First-principles data

* indium phosphide (F-43m), P-site Sb at the 90° In-core Shockley partial, Burgers vector 1/6⟨112⟩, line along ⟨110⟩, glide plane (111), core structure: glide set, with the double-period reconstruction, one defect per 16.7 Å of line: r2SCAN distance from Sb to its nearest atom (in the bulk, charge 0) 2.75 Å, Löwdin charge of Sb (in the bulk, charge 0) -0.02 e, relaxation volume (in the bulk, charge 0) 16.2 Å³
* Rh (Fm-3m), Sb on Rh's site at the 1/2⟨110⟩ edge dislocation, Burgers vector 1/2⟨110⟩, line along ⟨112⟩, glide plane (111), one defect per 9.3 Å of line: PBEsol distance from Sb to its nearest atom (in the bulk) 2.71 Å, Löwdin charge of Sb (in the bulk) 0.14 e
* Ag (Fm-3m), Sb on Ag's site at the 1/2⟨110⟩ edge dislocation, Burgers vector 1/2⟨110⟩, line along ⟨112⟩, glide plane (111), one defect per 9.9 Å of line: PBEsol distance from Sb to its nearest atom (in the bulk) 2.91 Å, Löwdin charge of Sb (in the bulk) -0.72 e